formula  symmetry  case  functional  theoretical band gap [eV]
Ir₃MgNb₂ (110) surface  P4/mmm, tetragonal  film 4.1 angstroms in thickness  r2SCAN+SOC  0.00
InPoRb (001) surface  Cmcm, orthorhombic  film 8.3 angstroms in thickness  LDA  0.65
GaInSe₃  Cmc2₁, orthorhombic  -  HSE06+D3  1.89
NiAu4Ag  P4/mmm  (110) surface, 8.1 Å film  HSEsol  0.00
LiInF3  -  (001) film, about 13 Å thick (on the ordered crystal's own axes), with Ga for the outermost In  WC  0.00
Cu₄Ni₄Pt  I4/mmm, tetragonal  -  rVV10  0.00
Ag₄Au  -  (001) thin film, slab thickness ca. 10 Å, Miller indices {100} referred to the underlying cubic lattice  r²SCAN  0.00
Cd₆Se₅Te (101̄0) surface  P31m, trigonal  film 6.5 angstroms in thickness  HSE  2.59
Nb₄Ru₅Zn (110) surface  P4/mmm, tetragonal  film 8.9 angstroms in thickness  vdW-DF2  0.00
CuInSc (101̄0) surface  P6̄2m, hexagonal  film 6.3 angstroms in thickness  HSE  0.00
Hf2MnRh  Fm-3m  (110) surface, 11.2 Å film  HSE  0.00
ordered Rb₀.₅Li₀.₅Br  P4/nmm, tetragonal  -  HSE  4.98